Within PBEsol+DMFT, AlMnPS6Y3 [#1] (far pair) (remark: not the ground state) is found to have a largest local d moment surviving at long times in the paramagnet of 4.062 μ_B and a largest instantaneous d-shell magnetic moment of 4.174 μ_B.

The (010) surface of RhPd5 [Cmmm] (17.4 Å film) was studied in optB88-vdW (remark: doubtful: it includes the strain energy of another functional's geometry), where its surface energy per unit area equals 1.8 J/m^2.

Within PBEsol, Mg3HgO2S2 [C2] is found to have a directionally averaged hole effective mass (harmonic mean) of 3.489 mₑ, a GH of 22.51 GPa, a Hill-averaged Young's modulus of 61.65 GPa, a Γ-point frequency of the computational cell's topmost phonon branch of 552.7 cm⁻¹, an energy of mixing ΔE_mix (reference states: Hg2OS and Mg2OS, both in space group I-42d) of -22.06 meV/atom and a Poisson's ratio (Voigt–Reuss–Hill average) of 0.369.

Within PBEsol, HOSY (010) [#11] (9.7 Å film) is found to have a surface energy per unit area of 0.8 J/m^2.